Simulation summary

Sc<sub>2</sub>Au<sub>2</sub>Zn<sub>3</sub> in No. 12 / PBEsol / density of states within about 0.2 eV of the Fermi level 0.523 states/eV per atom
Zr<sub>2</sub>PtNiSi<sub>4</sub> in No. 6, +1.5% biaxial strain in the (100) plane / TPSS / density of states within about 0.2 eV of the Fermi level 0.539 states/eV per atom
Cd<sub>2</sub>SnO<sub>4</sub> in No. 55 / optPBE-vdW / energy of formation -1.50 eV per atom
AuCu3-type ScPd<sub>3</sub> / r²SCAN / energy of formation -0.88 eV per atom
1T-Sc<sub>2</sub>CCl<sub>2</sub> / MACE-MPA-0+D3(BJ) (machine-learned potential) / volume 17.9 Å³ per atom
Hf<sub>2</sub>ZrNiSi<sub>4</sub> in No. 25 / r²SCAN / density 7.909 g/cm³ / mean distance to the nearest neighbour 2.501 Å / lattice constant a 3.724 Å / lattice constant b 7.004 Å / lattice constant c 4.984 Å / mean distance from the Zr site to its 12 nearest neighbours 2.896 Å
IrAl<sub>3</sub> in No. 194 / r²SCAN / lattice constant a 4.269 Å / lattice constant c 7.739 Å / density 7.427 g/cm³ / mean distance to the nearest neighbour 2.509 Å [expt.: c = 7.756 Å (Na3As type)]
Mn<sub>3</sub>Fe<sub>3</sub>PtCo in No. 99 / PET-OMat-S (machine-learned potential) / lowest optical phonon at the zone centre (negative if imaginary) 112.0 cm⁻¹
Al<sub>8</sub>N<sub>2</sub>P<sub>4</sub>SbAs in No. 42, +4.5% uniaxial strain along [001] / PET-OMat-S (machine-learned potential) / volume 19.1 Å³ per atom
Mo2Ag2NiAl3 in P4mm / PBEsol+DMFT / calculated band gap 0.00 eV
V<sub>7</sub>Cu in No. 139 / PBEsol / lowest optical phonon at the zone centre (negative if imaginary) 158.3 cm⁻¹
Ti<sub>3</sub>Ir in No. 71 / SevenNet-0 (machine-learned potential) / shear modulus (Hill average) 33.38 GPa / Young's modulus (Hill average) 94.01 GPa / energy relative to the Pm-3n structure 47.71 meV/atom / Poisson's ratio (Hill average) 0.408 / longitudinal speed of sound in a polycrystal 4.979 km/s / transverse speed of sound in a polycrystal 1.962 km/s
PtPdSi<sub>2</sub> in No. 160 / PBEsol / energy of formation -0.38 eV per atom
Cd<sub>2</sub>GeSe<sub>4</sub> in No. 42 / HSE06 / calculated band gap 2.31 eV
FeCo3Cd4 in P4/mmm / OFR2 / net moment 0.85 μB per atom
stannite-type Cu<sub>2</sub>CdGeTe<sub>4</sub> / PET-OMat-S (machine-learned potential) / energy of formation -0.19 eV per atom